| Compound | Case | Functional | Remark | Result |
|---|---|---|---|---|
| α-cristobalite SiO2(101) with 4.9 single silanols per nm² | band of the bend of OH bonded to Hf and Si (one mode per cell) at the reacting site after the step Hf-O-H* + ZrCl4 → Hf-O-ZrCl3* + HCl (earlier: HfCl4 binds at O-H and loses Cl as HCl, then H2O replaces the grafted group's Cl with OH, releasing HCl (three times)), 1.6 nm² cell | PBEsol | not checked against measurements; the product may have lower forms | infrared intensity (per cell, field normal to the surface) 210 km/mol |
| β-Si3N4(0001) surface terminated with 6.0 NH2 and 6.0 NH per nm² | band of the C-C stretch of CH bonded to two C and Hf (mixed with the bend of CH bonded to two C and Hf; the 2nd highest in wavenumber of 3 such; 6 modes per cell) at the reacting site after the step N-H* + Hf(MeCp)2Me(OMe) → N-Hf(MeCp)2(OMe)* + CH4, cell covering 1.5 square nanometres | rev-vdW-DF2 | not checked against measurements; the product may have lower forms | infrared intensity (per cell, field normal to the surface) 1.6 km/mol |
| Ge(100)-(2×1), with one OH and one H on each dimer, and every OH on the same side of the row | band of the O-H stretch of OH bonded to Ge (4 modes per cell) at the reacting site before the step O-H* + HfCl4 → O-HfCl3* + HCl, 1.3 nm² cell | rev-vdW-DF2 | not checked against measurements | infrared intensity (per cell, field normal to the surface) 59 km/mol |
| hydroxylated monoclinic ZrO2(-111) (bridging OH density 4.5 nm⁻²) | band of the bend of OH bonded to two Zr (one mode per cell) at the reacting site before the step O-H* + SiMe3(NMe2) → O-SiMe3* + HNMe2, cell covering 1.3 square nanometres | rev-vdW-DF2 | not checked against measurements | infrared intensity (per cell, field normal to the surface) 5.7 km/mol |
| α-Al2O3(0001) (hydroxylated, bridging OH: 15.3 nm⁻²) | band of the bend of OH bonded to two Al (the 4th highest in wavenumber of 5 such; one mode per cell) at the reacting site after the step O-H* + MoCl5 → O-MoCl4* + HCl, cell covering 1.4 square nanometres | rev-vdW-DF2 | not checked against measurements; the product may have lower forms | infrared intensity (per cell, field normal to the surface) 20 km/mol |
| H-covered Si(001)-2×1 | band of the bend of H bonded to two Si (the lower in wavenumber of 2 such; one mode per cell) at the reacting site after the step H* + H* → H2(g) (with both atoms from the first of two neighbouring top atoms that aren't dimerised (SiH-H and SiH-H); each site atom also has an outer H), 2.4 nm² cell | PBEsol | not checked against measurements; the product may have lower forms; rough, from few k-points | infrared intensity (per cell, summed over both in-plane directions) 68 km/mol |
| AlN(10-10) with NH2 and H coadsorbed one per site on all first-layer Al and N atoms respectively | band of the antisymmetric deformation of CH3 bonded to Si (6 modes per cell) at the reacting site after the step N-H* + SiMe3(NMe2) → N-SiMe3* + HNMe2, cell covering 0.9 square nanometres | PBEsol | not checked against measurements; the product may have lower forms; rough, from few k-points | infrared intensity (per cell, summed over both in-plane directions) 27 km/mol |
| hydroxylated monoclinic HfO2(-111) slab carrying 2.3 bridging and 2.3 terminal OH groups per square nanometer | band of the bend of OH bonded to Hf and Zn (the lower in wavenumber of 2 such; one mode per cell) at the reacting site after the step O-H* + ZnEt2 → O-ZnEt* + C2H6, cell covering 1.3 square nanometres | PBEsol | not checked against measurements; the product may have lower forms | infrared intensity (per cell, field normal to the surface) 18 km/mol |
| (2×1)-reconstructed Si0.5Ge0.5(100) surface with each dimer atom capped by a single H | band of the Ge-H stretch of GeH bonded to Ge and two Si (one mode per cell) at the reacting site before the step Si-H* + MoO2Cl2 → Si-MoO2Cl* + HCl, cell covering 1.2 square nanometres | r2SCAN+rVV10 | not checked against measurements; this method's intensities are noisy on Si and Ge, and weak ones by twofold or more; one random arrangement of the alloy | infrared intensity (per cell, field normal to the surface) 18 km/mol |
| clean W(110) surface | band of the up-and-down vibration of H bonded to three W (mixed with the in-plane vibration of H bonded to three W; one mode per cell) at the reacting site before the step Cl* + H* → HCl (earlier: HCl dissociates at a bond to H), cell covering 1.1 square nanometres | rev-vdW-DF2 | not checked against measurements | infrared intensity (per cell, field normal to the surface) 0.0 km/mol |
| GaN(0001) with Ga on-top site coverages θ(NH2) = 0.75 and θ(NH3) = 0.25 | band of the torsion of NH2 bonded to Ga (the highest in wavenumber of 4 such; one mode per cell), cell covering 1.0 square nanometres | r2SCAN+rVV10 | not checked against measurements; the slab has an unscreened polarization field | infrared intensity (per cell, field normal to the surface) 3.1 km/mol |